{"compound": "N2O on the TMM-covered Ru(0001) surface (2.9 TMM nm⁻²)", "system": "1.02 nm² cell, tmm: trimethylenemethane", "method": "rev-vdW-DF2", "closest N(ads)–Ru(surf) contact [Å]": 1.99, "closest O(ads)–Ru(surf) contact [Å]": 2.10, "intramolecular N–N bond length of the adsorbed species [Å]": 1.35, "length of the N–O bond in the adsorbed state [Å]": 1.39}